With AM05, we obtain for the neutral point defect V_{Bi} in hexagonal BaCuBi [P-6m2] (24-atom cell, from the pure elements) a defect formation energy of 3.06 eV.

With WC, we obtain for tetragonal La2PdGa10(101) [I4/mmm] (12.9 Å film) a work function of 3.97 eV.

With r²SCAN, we obtain for the point defect Sn_{Ga} (site 2 of 3) in tetragonal Sr2Rh3PtGa4 [P-4m2] (1 in 16) a substitution energy of 0.30 eV.

With HSE06, we obtain for the neutral point defect Nb_{Al} (next to 8 Al, 3 Nb and 1 W) in orthorhombic TiNb2WAl12 [Cmm2] (48-atom cell) a density of states within about 0.4 eV of the Fermi level of 0.184 states/eV per atom.

Calculations on orthorhombic Co4Al3Ge [Pmmm] with PBEsol yield a density of states within about 0.4 eV of the Fermi level of 0.531 states/eV per atom, a spin polarisation near the Fermi level of 24.86 % and a largest spin moment on one atom of 0.446 μB.

With r²SCAN, we obtain for P substituting for C in PbCO2Cl [C2/m] (1 in 8) a net spin moment of the cell of 1 μB.

Calculations on the point defect Sr_{Ba} in tetragonal Ba2CuN2 [I4/mmm] (1 in 10) with HSE06 yield a density of states within about 0.4 eV of the Fermi level of 0.478 states/eV per atom.

With HSE06, we obtain for tetragonal La4PdNi(101) [P4/mcc] (9.5 Å film) (remark: doubtful: it includes the strain energy of another functional's geometry) a surface energy of 0.74 J/m².

Calculations on the point defect S_{Cl} in cubic Fr2SiCl6 [Fm-3m] (1 in 24) with HSE06 yield a net spin moment of the cell of 1 μB and a largest spin moment on one atom of 0.554 μB.

With HSE06, we obtain for the neutral point defect I_{i} in triclinic Y6RuI10 [P-1] (34-atom cell) a net spin moment of the cell of 1 μB and a largest spin moment on one atom of 0.233 μB.

With r²SCAN, we obtain for the point defect Ag_{Pd} (12-fold site) in hexagonal SrPd6Si4 [P-6m2] (1 in 18) a substitution energy of 1.48 eV.

With PBEsol, we obtain for orthorhombic BaPtZn4 [Pmma] a density of states within about 0.4 eV of the Fermi level of 0.457 states/eV per atom.

With HISS, we obtain for tetragonal TbAgTe2(100) [P-421m] (6.9 Å film) (remark: not the ground state) a largest spin moment on one atom of 6.038 μB.

With HISS, we obtain for monoclinic TlInF3(010) [C2/m] (8.7 Å film) an ionization potential of 6.33 eV.

With rev-vdW-DF2, we obtain for a (11-20)-oriented slab of BaSrF2 (about 9 Å thick (on the ordered crystal's own axes), with Ca for the outermost Ba) a work function of 2.19 eV.

Calculations on a neutral Mg vacancy in SrMg2Ir4Si4 [I-42m] (33-atom cell, from the pure elements) with HSE06 (remark: doubtful: it includes the strain energy of another functional's geometry) yield a defect formation energy of 2.22 eV.

With MS-B86bl, we obtain for Ga substituting for Al (3-fold site) in Ba3Al5 [P63/mmc] (1 in 20) (remark: doubtful: it includes the strain energy of another functional's geometry) a substitution energy of -0.42 eV.

With HSE06, we obtain for the (11-20) surface plane of hexagonal LuScO3 (lutetium scandate) [P63/mmc] (7.0 Å film) a calculated band gap of 4.27 eV.

Calculations on tetragonal Hf3Mn2Fe [P4/mmm] with SevenNet-l3i5 (machine-learned potential) yield a volume of 15.9 Å³ per atom.

Calculations on orthorhombic Pb3CdSeTe3 [Amm2] with HSE06 yield a volume of 32.1 Å³ per atom.

Calculations on the point defect Lu_{Y} in tetragonal YSc2AlC [P4/mmm] (1 in 8) with PBEsol (remark: doubtful: the average over energy may be far from the value at the Fermi level itself, and can even change the other way) yield a density of states within about 0.4 eV of the Fermi level of 0.452 states/eV per atom.

Calculations on tetragonal SrY4In5(110) [P4/mmm] (10.6 Å film) with HSE06 yield a calculated band gap of 0.00 eV.

Calculations on the neutral point defect V_{Br} in trigonal Li2HfBr6 [P-31m] (27-atom cell) with rev-vdW-DF2 yield a mean outward shift of the defect site's first shell of neighbours of 0.325 Å and a largest shift of a host atom of 0.455 Å.

With r2SCAN+D3(BJ), we obtain for a 2D sheet of monoclinic Sb2STe2 [Pm] (1 layer) a hole mass (harmonic mean over directions) of 0.507 m_e.

Calculations on monoclinic Ba2Mg6In(100) [C2/m] (10.6 Å film) with r²SCAN yield a calculated band gap of 0.00 eV.

Calculations on Ge substituting for Sn (next to 2 Bi, 6 Sc and 4 Sn) in Sc2Sn3Bi [I41/amd] (1 in 12) with LDA (remark: doubtful: it includes the strain energy of another functional's geometry) yield a substitution energy of 0.09 eV.

With r²SCAN, we obtain for the point defect Ti_{Nb} in tetragonal NbVMo6 [P4/mmm] (1 in 4) a lattice constant a of 4.443 Å, a lattice constant c of 6.287 Å, a mean distance from the doped site to its 8 nearest neighbours of 2.735 Å and a change in volume per atom of -0.439 %.

Calculations on a sheet of In2ZrSe3 [P21/m] (1 layer) with r2SCAN+rVV10 yield a mean distance to the nearest neighbour of 2.762 Å, a height between the outermost atoms of 10.10 Å, a lattice constant a of 3.859 Å and a lattice constant b of 7.866 Å.

Calculations on the neutral point defect Se_{i} in orthorhombic Hg4ZnSe2Te3 [Imm2] (30-atom cell) with vdW-DF-cx yield a calculated gap between filled and empty levels of 0.000 eV.

With AM05, we obtain for orthorhombic YHfNi2Al4(010) [Amm2] (4.1 Å film) a work function of 3.74 eV.

With TM, we obtain for the (101) surface plane of tetragonal ZnSe (zinc selenide) [P42/mnm] (10.4 Å film) (remark: doubtful: it includes the strain energy of another functional's geometry) a surface energy of 0.43 J/m². When ZnSe (F-43m) is measured, the surface energy is 0.6 J/m² ((110) face, fracture energy, fracture experiments).

With PBEsol, we obtain for the neutral point defect Sc_{Cu} in cubic ScCuZnAl [F-43m] (32-atom cell, from the pure elements) a defect formation energy of 1.72 eV.